First-principles data

| crystal | space group | method | remark | result |
|---|---|---|---|---|
| Cs8Co2Se6I3 | Cm | r2SCAN+rVV10 | - | maximum on-site magnetic moment 2.30 Bohr magnetons; saturation magnetization 0.00 T; ferromagnetic stabilization energy relative to the lowest competing magnetic order -173 meV per magnetic atom |
| Mn(CN2)2 | P-3m1 | r2SCAN+rVV10 | - | maximum on-site magnetic moment 2.82 Bohr magnetons; saturation magnetization 0.00 T; ferromagnetic stabilization energy relative to the lowest competing magnetic order -31 meV per magnetic atom |
| UFeSi2 | Pbcm | r2SCAN | - | maximum on-site magnetic moment 1.94 Bohr magnetons; saturation magnetization 0.00 T; magnitude of the spin polarization at the Fermi level 0.0 %; ferromagnetic stabilization energy relative to the lowest competing magnetic order -15 meV per magnetic atom |
| Rb2Ag2F9 | Cm | r2SCAN | the magnetic order is undecided | maximum on-site magnetic moment 0.48 Bohr magnetons; saturation magnetization 0.05 T; ferromagnetic stabilization energy relative to the lowest competing magnetic order 0.0 meV per magnetic atom |